{"formula": "ordered Zr₀.₅Hf₁.₅Ta", "sg": "P4/mmm", "xc": "r2SCAN", "ρ_calc [g/cm3]": 13.11, "average distance from each atom to its closest neighbor [Å]": 2.973, "unit-cell edge length a [Å]": 3.427, "lattice parameter c [Å]": 10.66, "mean distance between the Hf site and its first-shell neighbors [Å]": 3.166}
{"formula": "TiFe₂Co₂Au", "sg": "Imm2", "xc": "r2SCAN", "remark": "doubtful", "ρ_calc [g/cm3]": 10.06, "average distance from each atom to its closest neighbor [Å]": 2.520, "unit-cell edge length a [Å]": 4.812, "lattice constant b [Å]": 4.823, "lattice parameter c [Å]": 6.752, "mean interatomic distance between cobalt and its 6 nearest neighbouring atoms [Å]": 2.401}
{"formula": "MoTi₂SiC₄", "sg": "P3m1", "xc": "r2SCAN", "ρ_calc [g/cm3]": 4.514, "average distance from each atom to its closest neighbor [Å]": 1.962, "unit-cell edge length a [Å]": 3.248, "lattice parameter c [Å]": 10.79, "⟨d⟩ from the Mo site to its 4 NNs [Å]": 2.032}
{"formula": "PNO₂Cl₆", "sg": "C2/m", "xc": "rVV10", "ρ_calc [g/cm3]": 2.282, "average distance from each atom to its closest neighbor [Å]": 1.875, "unit-cell edge length a [Å]": 10.82, "lattice constant b [Å]": 6.654, "lattice parameter c [Å]": 5.918, "lattice angle β of the conventional cell [degrees]": 98.42}